r2SCAN meta-GGA gives tetragonal CaCoRhB₂ (I4̄m2, tetragonal) a bulk resistivity times mean free path along the axis where the product is largest of 70.4 ×10⁻¹⁶ Ω m².
r2SCAN meta-GGA predicts that tetragonal Cu₂Ag₅ (I4/mmm, tetragonal) has a bulk resistivity times mean free path along the axis where the product is largest of 9.08 ×10⁻¹⁶ Ω m².
r2SCAN meta-GGA gives tetragonal Pu₂RuPb (P4/mmm, tetragonal) a bulk resistivity times mean free path along the axis where the product is largest of 42.9 ×10⁻¹⁶ Ω m².
r2SCAN+U predicts that orthorhombic Cr₂SiO₆ (Pnnm, orthorhombic) has a bulk resistivity times mean free path along the axis where the product is largest of 279 ×10⁻¹⁶ Ω m² and a degree of transport spin polarisation of 100 %.
r2SCAN meta-GGA predicts that orthorhombic Ti₆VGa (Amm2, orthorhombic) has a bulk resistivity times mean free path along the axis where the product is largest of 46.0 ×10⁻¹⁶ Ω m².
r2SCAN meta-GGA predicts that Ni3GaAl2 (P4/mmm) has a bulk resistivity times mean free path along the axis where the product is largest of 8.56 ×10⁻¹⁶ Ω m².
r2SCAN meta-GGA predicts that LaCu3Ge (Cmcm) has a bulk resistivity times mean free path along the axis where the product is largest of 23.2 ×10⁻¹⁶ Ω m².
r2SCAN meta-GGA gives tetragonal Y₂IrAg (P4/mmm, tetragonal) a bulk resistivity times mean free path along the axis where the product is largest of 11.6 ×10⁻¹⁶ Ω m².
r2SCAN meta-GGA gives tetragonal Zr₅RuRh₄ (P4/mmm, tetragonal) a bulk resistivity times mean free path along the axis where the product is largest of 9.33 ×10⁻¹⁶ Ω m².
r2SCAN meta-GGA gives tetragonal LaMg₄Ag₅ (P4/mmm, tetragonal) a bulk resistivity times mean free path along the axis where the product is largest of 17.0 ×10⁻¹⁶ Ω m².
r2SCAN meta-GGA gives hexagonal BaPtAu₃ (P6₃/mmc, hexagonal) a bulk resistivity times mean free path along the axis where the product is largest of 32.5 ×10⁻¹⁶ Ω m².
r2SCAN meta-GGA gives LaPd4In2Al (R-3m) a bulk resistivity times mean free path along the axis where the product is largest of 26.2 ×10⁻¹⁶ Ω m².
r2SCAN meta-GGA predicts that TiNb6Mn2 (C2/m) has a bulk resistivity times mean free path along the axis where the product is largest of 22.3 ×10⁻¹⁶ Ω m².
r2SCAN meta-GGA predicts that hexagonal LuFe₄B (P6/mmm, hexagonal) has a bulk resistivity times mean free path along the axis where the product is largest of 23.3 ×10⁻¹⁶ Ω m² and a degree of transport spin polarisation of 59 %.
r2SCAN meta-GGA gives hexagonal YMg₅ (P6̄2m, hexagonal) a bulk resistivity times mean free path along the axis where the product is largest of 19.5 ×10⁻¹⁶ Ω m².
r2SCAN meta-GGA predicts that LaCo2Al9 (P6/mmm) has a bulk resistivity times mean free path along the axis where the product is largest of 47.4 ×10⁻¹⁶ Ω m².